Calculated properties

formula & symmetry & case & theory & result \\
\hline
GdI3 & C2/m & 155Gd Mössbauer spectrum & r²SCAN+rVV10 & Gd IS (vs. SmPd$_3$ source) 0.53 mm/s; Gd quadrupole interaction eQV_zz -0.09 mm/s; gadolinium electric field gradient (V$_{zz}$) -0.21 ×10²¹ V/m²; EFG asymmetry parameter η at the Gd site 0.33 \\
Ra2GdTaO6 & Fm-3m & 155Gd Mössbauer spectrum & r2SCAN meta-GGA & Gd IS (vs. SmPd$_3$ source) 0.46 mm/s; Gd quadrupole interaction eQV_zz 0.00 mm/s \\
rhombohedral Eu1 Gd1 Se2 & R-3m & 155Gd Mössbauer effect & r²SCAN+rVV10 & Gd IS (vs. SmPd$_3$ source) 0.67 mm/s; Gd quadrupole interaction eQV_zz -0.14 mm/s; gadolinium electric field gradient (V$_{zz}$) -0.31 ×10²¹ V/m²; EFG asymmetry parameter η at the Gd site 0.00 \\
tetragonal Eu1 Gd1 O8 P2 & I-4m2 & 155Gd Mössbauer effect & r2SCAN meta-GGA & Gd IS (vs. SmPd$_3$ source) 0.60 mm/s; Gd quadrupole interaction eQV_zz -3.73 mm/s; gadolinium electric field gradient (V$_{zz}$) -8.46 ×10²¹ V/m²; EFG asymmetry parameter η at the Gd site 0.18 \\
orthorhombic Bi1 F6 Gd1 & Amm2 & 155Gd Mössbauer effect & r2SCAN meta-GGA & Gd IS (vs. SmPd$_3$ source) 0.64 mm/s; Gd quadrupole interaction eQV_zz 5.24 mm/s; gadolinium electric field gradient (V$_{zz}$) 11.9 ×10²¹ V/m²; EFG asymmetry parameter η at the Gd site 0.42 \\
cubic Ba2 Gd1 O6 Pu1 & Fm-3m & 155Gd Mössbauer effect & r2SCAN meta-GGA & Gd IS (vs. SmPd$_3$ source) 0.42 mm/s; Gd quadrupole interaction eQV_zz 0.00 mm/s \\
orthorhombic Cu1 Gd1 Ra1 S3 & Cmcm & 155Gd Mössbauer effect & r2SCAN meta-GGA & Gd IS (vs. SmPd$_3$ source) 0.54 mm/s; Gd quadrupole interaction eQV_zz 1.91 mm/s; gadolinium electric field gradient (V$_{zz}$) 4.34 ×10²¹ V/m²; EFG asymmetry parameter η at the Gd site 0.29 \\
KGdZnSe3 & Cmcm & 155Gd Mössbauer spectrum & r²SCAN+rVV10 & Gd IS (vs. SmPd$_3$ source) 0.52 mm/s; Gd quadrupole interaction eQV_zz 3.36 mm/s; gadolinium electric field gradient (V$_{zz}$) 7.63 ×10²¹ V/m²; EFG asymmetry parameter η at the Gd site 0.17 \\